DFT results

Ag2Cd in Fd-3m | vdW-DF-cx | calculated electronic band gap 0.0 eV